DFT results

1. bare β-Si3N4(0001), Cl atom (bonded to Si of the surface; Cl-surface Si 2.05 Å) of the adsorbed product of the step HfCl3* → HfCl2* + Cl* (earlier: HfCl4 dissociates at its bond to Cl), coverage 0.67 per nm²: r2SCAN ΔSCF on r2SCAN+rVV10 geometries (remark: its lab check passed, but had no case like this; the surface is metastable, as it has a lower form; the product may have lower forms) binding energy Eb of the chlorine 2p3/2 level with respect to the vacuum level of the surface without adsorbates (calibrated to one measured line) 203.91 eV
2. amorphous SiO2 surface with an OH density of 4.1 nm⁻², bis(ethylbenzene)molybdenum adsorbed on a full inhibitor layer of acetic acid (bound by AcOH + OH* → C2H3O2* + H2O; 3.4 per nm²), A = 1.45 nm² per cell: HSE06-D3(BJ)//r2SCAN+rVV10 (remark: not checked against measurements; one patch of a glass that a learned potential made; the slab has a lower form) molecular adsorption energy (negative if bound) -0.74 eV
3. indium gallium zinc oxide (InGaZnO4) (P2/m), (Zn_Ga–Zn_Ga) defect complex, Ga and Zn ordered in rows, charge -1, spin 1/2, about Cs symmetry, nucleus: Zn with 4 O at 1.96 to 2.04 Å, part of the defect, 2.04 Å from the atom with the most spin, mean of 2 alike: DD-PBE0 on HSE06 geometries (remark: the isotropic part lacks core polarization) a_iso(⁶⁷Zn) -12.7 MHz, ⁶⁷Zn anisotropic hyperfine constant b (A∥ = a + 2b) -0.57 MHz
4. amorphous indium gallium zinc oxide with an atomic ratio of In:Ga:Zn = 1:3:2, O atom (bonded to 1 In and 2 Ga; 3.07 Å from the defect) at interstitial H (charge -1; as a hydroxyl; nearest metals Zn at 2.6 Å, Ga at 2.6 Å, Ga at 2.7 Å, In at 3.3 Å and In at 3.3 Å): r2SCAN (remark: such values missed their lab check; a learned potential made the glass; metals trap two of the electrons, and in HSE06 such forms are almost never as stable as charge +1; the sign means little, as η is near 1) nuclear quadrupole coupling constant C_Q of ¹⁷O 2.59 MHz, asymmetry parameter η of the electric field gradient tensor 0.96
5. pair of neutral N and Nb atoms in vacuum, lowest-energy state found, with respect to the isolated atoms: scalar-relativistic Hartree-Fock (remark: not checked against measurements) interatomic potential at 0.45 Å 819.4 eV, interatomic potential at 0.5 Å 610.1 eV, interatomic potential at 0.6 Å 352.5 eV, interatomic potential at 0.7 Å 204.3 eV, interatomic potential at 0.8 Å 116.1 eV, interatomic potential at 0.9 Å 65.63 eV
6. alpha-Al2O3 (R-3c), Cl on O's site next to interstitial H, charge 0, C1 symmetry, local vibrational mode: the highest of 3, an asymmetric Al-H-Al stretch: r2SCAN mode kinetic energy fraction on the defect H 0.98, angle between the c axis and the displacement of the defect H atom 1 deg
7. SiF3(ads) on CoSi(100) with Co/Si termination: r2SCAN+rVV10//rev-vdW-DF2 (remark: the same calculation in rev-vdW-DF2 missed its lab check; the slab's lower magnetic state isn't used) formation energy relative to HF(g), SiH4(g) and H2(g) -5.24 eV
8. the reaction CH* → C* + H* on Si-terminated NiSi2(111): RPBE//rev-vdW-DF2 ETS − EIS, with the adsorbed reactant as initial state 1.71 eV
9. Sr3Ge2N2 (P2_1/m), relaxed using the r2SCAN functional, b the shortest axis and c the longest: LAK + Boltzmann transport with a constant mean free path (remark: the same calculation in r2SCAN missed its lab check; so anisotropic that a polycrystal's value can lie far from the mean; numerically unsure, as it hardly conducts in one direction) 295 K ordinary Hall coeff. (low field, avg. over directions, − for electrons, + for holes) 3.14 ×10⁻¹⁰ m³/C
10. the reaction cyclo[C(CC)CCH(O)CCHCH]* → cyclo[CCCH(O)CCHCH]* + C2* on Mo(111): RPBE//rev-vdW-DF2 (remark: the saddle has no imaginary mode on a rigid slab; the barrier may be too low, as DFT didn't follow the whole path) ETS − EIS, with the adsorbed reactant as initial state 0.96 eV
11. amorphous Ta2O5 surface with an OH density of 4.7 nm⁻², reaction MoCl5 → MoCl4* + Cl* at a full inhibitor layer of acetic acid (bound by AcOH + OH* → C2H3O2* + H2O; 3.9 per nm²), less one molecule per cell,, 10 Pa gas pressure, 1.27 nm² cell: transition-state theory on optB88-vdW//r2SCAN+rVV10 (remark: not checked against measurements; one patch of a glass that a learned potential made; the slab has a lower form; with estimated vibrations) log10(k/s⁻¹) from the adsorbed state at 400 °C 6.4
12. wurtzite CdS (P63mc), interstitial Cl: DD-RSH-CAM (remark: a lower state may be missing; this method missed its lab check) (+/-) charge transition level above the VBM 1.46 eV, (+/-) charge transition level below the CBM 1.35 eV
13. adlayer of RuCp on Ru(10-11), in-plane cell area 0.93 nm²: rev-vdW-DF2 work function of the adsorbate-covered surface at 4.3 per nm² 3.77 eV, average net Bader charge on each adsorbate at 4.3 nm^-2 -0.04 e
14. ZrO2(-111) (monoclinic, hydroxylated, bridging OH at 4.5 nm⁻²), surface Zr atom (bonded to 6 O, and to Cl of the adsorbate; 1.5 Å below the adsorbate-free surface's top heavy atom) beside intact adsorbed MoO2Cl2, adsorbed at an areal density of 0.75/nm²: r2SCAN on r2SCAN+rVV10 geometries (remark: a bond of the surface opens) ground-state Bader charge of Zr 2.64 e, Zr Bader charge (core-hole state, incl. hole charge) 2.68 e
15. monoclinic HfO2 (P2_1/c), (S_O–C_O) defect complex, charge +1, at a 3-fold site of O, C1 symmetry, atom: the defect's S, with 1 C, 4 Hf and 5 O as neighbours: r2SCAN on-site IFC along the stiffest principal axis (rest of the lattice fixed) 29.3 eV/Å², second-largest eigenvalue of the single-atom Hessian (all other atoms frozen) 10.8 eV/Å², on-site IFC (softest axis, other atoms fixed) 7.87 eV/Å²
16. gaseous triplet CuH(SiHCl2)Cl: ωB97X-D3(BJ) (remark: a species has a lower, rearranged form; a species is a high-lying triplet, not what would really form) μ 2.13 D
17. gaseous InF2: PBE0-D3(BJ) μ 3.26 D, HOMO energy level -7.68 eV, calculated E_gap (HOMO-LUMO) 3.01 eV, zero-point vibrational energy (ZPVE) 7.5 kJ mol⁻¹, absolute entropy at 298 K (standard state) 291 J/(mol K), harmonic vibrational frequency of the most intense IR band 571 cm⁻¹
18. the reaction CH2* → CH* + H* on Ir(211): rev-vdW-DF2 (remark: not checked against measurements) reaction energy at infinite separation of the adsorbed species -0.40 eV
19. Si(100)-(2×1) surface with every surface dimer terminated by one Br per atom, etch step (*Si)2SiBr2 → the surface without it + SiBr2(g) (SiBr2 leaving; once the site has reacted with 1 Br2), surface area of 1.18 nm² per cell: rev-vdW-DF2//r2SCAN+rVV10 (remark: r2SCAN+rVV10 missed its lab check on desorption; includes the strain of a crowded layer; one ligand starts as a bridge to another atom) E_rxn to the isolated products 0.41 eV
20. TiN(100) (clean surface), reaction MoO2Cl2 → MoO2Cl2* (between the inhibitors) at a full inhibitor layer of pivalic acid (bound by tBuCOOH → C5H9O2* + ½ H2; 3.9 per nm²), less one molecule per cell,, 10 Pa gas pressure, 1.78 nm² cell: transition-state theory on r2SCAN+rVV10 (remark: not checked against measurements; from a constrained structure, not a true saddle; the adsorbed precursor is ionized, so this holds only at about one per cell; the top may be a constrained point on the way into the layer; with estimated vibrations) Arrhenius activation energy at 400 °C, relative to the adsorbed state 0.19 eV, log10 of the prefactor of the reaction from the adsorbed state in s⁻¹ at 400 °C 10.9, log10(k/s⁻¹) from the adsorbed state at 400 °C 9.5
21. one H2 molecule on free-standing monolayer 1H-MoS2 with O in place of one S of the upper face: rev-vdW-DF2 on r2SCAN+rVV10 geometries (remark: r2SCAN+rVV10 missed its lab check on the few such cases measured) adsorption energy (in its physisorption well on the upper side, negative if bound) -0.087 eV
22. aqueous cleavage of the Si-O bond of SiH-O at a corner of the cage Si4O6, whose other corners bear H (a cluster model of hydrogen silsesquioxane) by OH⁻, 3 additional explicit H₂O, etchant at 1 mol L⁻¹, associative reaction path: LC-ωPBE-D3(BJ)/SMD//B3LYP-D4 (remark: this method missed its lab check; the change with temperature is unreliable; rough, as its top isn't a saddle) log10(k_Eyring/s⁻¹) per bond at 80 °C with 1 mol/L etchant 4.3
23. the reaction Ni(dmap)* → Ni* + dmap* on Ni-terminated δ-Ni2Si(100) (axes b < a < c), dmap: 1-dimethylamino-2-propoxide: RPBE//rev-vdW-DF2 ETS − EIS, with the adsorbed reactant as initial state 1.25 eV
24. MoP (P-6m2), free-standing 0.81 nm diameter [10-10] nanowire, 20 atoms per repeat, as Mo10P10, 300 K, current along the wire: PBEsol on rescaled r2SCAN geometries (remark: not checked against measurements; partly reconstructed from the ideal cut; gapped, so only thermal carriers conduct and the value is very unsure) ballistic conductance Gb 0.546 G₀, ballistic conductance per unit area 0.0834 ×10¹⁵ S/m², conductance per unit cross section relative to bulk in the ballistic limit 0.135, conductivity ratio σ/σ_bulk assuming equal, constant relaxation times 0.0235